First-principles data

Task: estimate the HSE06 result for a defect pair of the H interstitial and the H interstitial in alpha-alumina (#167) (charge -1, spin 1/2, about C1 symmetry, nucleus: O with 4 Al at 1.86 to 1.99 Å and 1 H at 2.02 Å, 2.02 Å from the atom with the most spin) (remark: this charge is never the stable one).
Answer: Fermi contact hyperfine coupling a_iso of ¹⁷O -39.5 MHz, anisotropic ¹⁷O hyperfine coupling constant b (A∥ = a + 2b) -9.49 MHz, C_Q(¹⁷O) 2.24 MHz, electric field gradient asymmetry parameter 0.60, atomic spin population (Voronoi partitioning) 0.051 electrons and s-projected spin magnetization within the atom's PAW sphere 0.005 electrons

Task: estimate the PBEsol on HSE06 geometries result for a Cr-for-Hf substitution in monoclinic hafnium oxide (charge +2, spin 1, about C1 symmetry, nucleus: O with 1 Cr at 1.65 Å and 2 Hf at 2.30 to 2.81 Å, 1.65 Å from the atom with the most spin) (remark: a lower, rearranged state exists; not a gapped ground state in this method).
Answer: Fermi contact hyperfine coupling a_iso of ¹⁷O -1.48 MHz, anisotropic ¹⁷O hyperfine coupling constant b (A∥ = a + 2b) 4.13 MHz, C_Q(¹⁷O) -1.28 MHz and atomic spin population (Voronoi partitioning) -0.033 electrons

Task: estimate the HSE06 result for a defect pair of a Si-for-Ga substitution and a Zn vacancy defect in monoclinic InGaZnO4 (IGZO) (#10) (Ga and Zn ordered in rows, charge 0, spin 1/2, about C1 symmetry, nucleus: O with 2 Ga at 1.87 to 2.18 Å and 2 Zn at 2.01 to 2.03 Å, 2.54 Å from the atom with the most spin) (remark: this charge is never the stable one).
Answer: Fermi contact hyperfine coupling a_iso of ¹⁷O -12.6 MHz, anisotropic ¹⁷O hyperfine coupling constant b (A∥ = a + 2b) -13.4 MHz, C_Q(¹⁷O) -2.92 MHz, electric field gradient asymmetry parameter 0.21, atomic spin population (Voronoi partitioning) 0.074 electrons and s-projected spin magnetization within the atom's PAW sphere 0.002 electrons

Q: What does HSE06 give for a defect pair of a Mg-for-Si substitution and a N-for-O substitution in low quartz (silica) (charge +1, spin 1, about C1 symmetry, nucleus: O with 1 N at 1.25 Å and 1 Si at 1.83 Å, 1.25 Å from the atom with the most spin)?
A: The Fermi contact hyperfine coupling a_iso of ¹⁷O is -27.1 MHz, the anisotropic ¹⁷O hyperfine coupling constant b (A∥ = a + 2b) is 21.9 MHz, the C_Q(¹⁷O) is -10.9 MHz, the electric field gradient asymmetry parameter is 0.30, the atomic spin population (Voronoi partitioning) is 0.473 electrons and the s-projected spin magnetization within the atom's PAW sphere is 0.009 electrons.

Task: estimate the r2SCAN on HSE06 geometries result for an Al-for-Zr substitution in monoclinic HfZrO4 (HZO) (#7) (polar orthorhombic phase, Hf and Zr in alternate (001) planes, charge +1, spin 1, about C1 symmetry, nucleus: O with 1 Al at 1.95 Å, 1 Zr at 2.05 Å and 1 Hf at 2.19 Å, 2.4 Å from the atom with the most spin) (remark: a lower, rearranged state exists; in a test radical the isotropic part was over 25% off the all-electron value).
Answer: Fermi contact hyperfine coupling a_iso of ¹⁷O -20.2 MHz and anisotropic ¹⁷O hyperfine coupling constant b (A∥ = a + 2b) -12.0 MHz

Q: What does HSE06 give for Pt on Zn's site in wurtzite ZnO (P63mc) (charge +2, spin 1, about C3v symmetry, nucleus: O with 4 Zn at 1.94 to 1.98 Å, 4.97 Å from the atom with the most spin, mean of 6 alike) (remark: the ground state is unsure)?
A: The Fermi contact hyperfine coupling a_iso of ¹⁷O is -1.46 MHz, the anisotropic ¹⁷O hyperfine coupling constant b (A∥ = a + 2b) is -0.82 MHz, the C_Q(¹⁷O) is -0.38 MHz, the electric field gradient asymmetry parameter is 0.27, the atomic spin population (Voronoi partitioning) is 0.009 electrons and the p-orbital spin population in the atom's PAW sphere is 0.008 electrons.

Q: What does DD-PBE0 on HSE06 geometries give for a Cr-for-Ga substitution in β-gallium oxide (charge +1, spin 1, on the Ga site with 6 O at a mean 2.00 Å, about Cs symmetry, nucleus: O with 1 Cr at 1.85 Å and 2 Ga at 1.89 Å, 1.85 Å from the atom with the most spin)?
A: The Fermi contact hyperfine coupling a_iso of ¹⁷O is 7.33 MHz, the anisotropic ¹⁷O hyperfine coupling constant b (A∥ = a + 2b) is 5.02 MHz, the C_Q(¹⁷O) is 3.89 MHz and the atomic spin population (Voronoi partitioning) is -0.048 electrons.

Q: What does HSE06 give for a Si vacancy defect in hafnon (hafnium silicate) (charge -3, spin 1/2, about Cs symmetry, nucleus: O with 1 Si at 1.62 Å and 2 Hf at 2.26 Å, 2.22 Å from the atom with the most spin) (remark: this charge is never the stable one)?
A: The Fermi contact hyperfine coupling a_iso of ¹⁷O is -80.4 MHz, the anisotropic ¹⁷O hyperfine coupling constant b (A∥ = a + 2b) is -13.3 MHz, the C_Q(¹⁷O) is -3.89 MHz, the electric field gradient asymmetry parameter is 0.87, the atomic spin population (Voronoi partitioning) is 0.080 electrons and the s-projected spin magnetization within the atom's PAW sphere is 0.010 electrons.